Simulation summary

Q: What does r²SCAN give for SrNi4Si4 (I4/m)?
A: The crystallographic density Dx is 5.40 g cm⁻³, the formation energy ΔEcp relative to the most competing phases is 4 meV atom⁻¹, the E_coh is 4.87 eV/atom and the DOS(EF) is 0.15 per eV per atom.

Task: estimate the r2SCAN+U result for nickel chromite (Imma).
Answer: crystallographic density Dx 5.22 g cm⁻³ and formation energy ΔEcp relative to the most competing phases 22 meV atom⁻¹
Measurements on NiCr2O4 (spinel, Fd-3m) find a density of 5.27 g/cm³.

Task: estimate the r²SCAN result for Pd2As (Imm2) (no spin).
Answer: crystallographic density Dx 9.75 g cm⁻³, E_coh 4.04 eV/atom and DOS(EF) 0.346 per eV per atom
Experiment gives Pd2As (palladoarsenide, P2/m) a density of 10.4 g/cm³.

Task: estimate the GGA-PBE result for SmSI (Pmmn).
Answer: crystallographic density Dx 4.18 g cm⁻³
Experiment gives SmSI (rhombohedral, R-3m) a density of 5.27 g/cm³ (X-ray density).

Task: estimate the r²SCAN result for UPtAs (P6_3mc).
Answer: crystallographic density Dx 13.34 g cm⁻³, formation energy ΔEcp relative to the most competing phases -8 meV atom⁻¹, E_coh 5.67 eV/atom and DOS(EF) 0.49 per eV per atom

Task: estimate the GGA-PBE result for NaCdAs (Pnma).
Answer: crystallographic density Dx 4.97 g cm⁻³, formation energy ΔEcp relative to the most competing phases -86 meV atom⁻¹, E_coh 1.99 eV/atom and DOS(EF) 0.005 per eV per atom

Task: estimate the r²SCAN result for LiSr2Mg2N3 (P3m1).
Answer: crystallographic density Dx 3.95 g cm⁻³, formation energy ΔEcp relative to the most competing phases 60 meV atom⁻¹ and E_coh 3.59 eV/atom

Q: What does r²SCAN give for ScFe4Si8 (I4/mmm)?
A: The crystallographic density Dx is 5.28 g cm⁻³, the formation energy ΔEcp relative to the most competing phases is 220 meV atom⁻¹, the E_coh is 4.78 eV/atom and the DOS(EF) is 0.36 per eV per atom.

Task: estimate the r2SCAN+D4 result for Lu(OH)Br2 (P-1).
Answer: crystallographic density Dx 5.08 g cm⁻³ and formation energy ΔEcp relative to the most competing phases 26 meV atom⁻¹

Q: What does r²SCAN give for U2BN (R-3m)?
A: The crystallographic density Dx is 14.59 g cm⁻³, the E_coh is 6.23 eV/atom and the DOS(EF) is 0.876 per eV per atom.

Task: estimate the r²SCAN result for PbFCl-type calcium bromide fluoride.
Answer: crystallographic density Dx 3.71 g cm⁻³, formation energy ΔEcp relative to the most competing phases -24 meV atom⁻¹ and E_coh 4.73 eV/atom

Task: estimate the r²SCAN result for LaAuPb (F-43m).
Answer: crystallographic density Dx 10.30 g cm⁻³, formation energy ΔEcp relative to the most competing phases -105 meV atom⁻¹, E_coh 4.27 eV/atom and DOS(EF) 0.01 per eV per atom

Task: estimate the GGA-PBE result for K2AlIO6 (Fm-3m).
Answer: crystallographic density Dx 4.63 g cm⁻³, formation energy ΔEcp relative to the most competing phases 195 meV atom⁻¹, E_coh 3.81 eV/atom and DOS(EF) 0.08 per eV per atom

Task: estimate the r²SCAN result for LaTa2Si2C (P4/mmm).
Answer: crystallographic density Dx 8.96 g cm⁻³, formation energy ΔEcp relative to the most competing phases 64 meV atom⁻¹, E_coh 6.79 eV/atom and DOS(EF) 0.54 per eV per atom

Q: What does r²SCAN give for YB2C2 (P4/mbm)?
A: The crystallographic density Dx is 4.38 g cm⁻³, the formation energy ΔEcp relative to the most competing phases is -43 meV atom⁻¹ and the DOS(EF) is 0.184 per eV per atom.

Q: What does r²SCAN give for ScAlB2 (R3m)?
A: The crystallographic density Dx is 3.27 g cm⁻³, the E_coh is 5.42 eV/atom and the DOS(EF) is 0.314 per eV per atom.

Q: What does r²SCAN give for Sr2TaVO6 (Fm-3m)?
A: The crystallographic density Dx is 6.70 g cm⁻³, the formation energy ΔEcp relative to the most competing phases is -26 meV atom⁻¹, the E_coh is 6.53 eV/atom and the DOS(EF) is 0.17 per eV per atom.

Task: estimate the r²SCAN result for Li8Cr2O9 (P-1).
Answer: crystallographic density Dx 2.74 g cm⁻³, formation energy ΔEcp relative to the most competing phases 47 meV atom⁻¹ and E_coh 4.50 eV/atom

Q: What does r²SCAN give for KMo3Se3 (P6_3/m)?
A: The crystallographic density Dx is 5.70 g cm⁻³, the formation energy ΔEcp relative to the most competing phases is -113 meV atom⁻¹ and the E_coh is 4.46 eV/atom.

Task: estimate the r2SCAN+U result for Ni(ClO2)Cl2 (Pc).
Answer: crystallographic density Dx 2.78 g cm⁻³ and formation energy ΔEcp relative to the most competing phases 72 meV atom⁻¹

Task: estimate the r²SCAN result for CaRuRh2B2 (Cmmm).
Answer: crystallographic density Dx 7.83 g cm⁻³, formation energy ΔEcp relative to the most competing phases 5 meV atom⁻¹, E_coh 5.85 eV/atom and DOS(EF) 0.23 per eV per atom

Q: What does r²SCAN give for KCrSe (Cmcm)?
A: The crystallographic density Dx is 3.21 g cm⁻³, the formation energy ΔEcp relative to the most competing phases is 326 meV atom⁻¹ and the E_coh is 2.90 eV/atom.

Task: estimate the r²SCAN result for LaPdHg (P-62m).
Answer: crystallographic density Dx 10.38 g cm⁻³, formation energy ΔEcp relative to the most competing phases -20 meV atom⁻¹, E_coh 3.62 eV/atom and DOS(EF) 0.70 per eV per atom

Task: estimate the r²SCAN result for Cs3Co2H9 (R3m).
Answer: crystallographic density Dx 3.77 g cm⁻³ and E_coh 2.55 eV/atom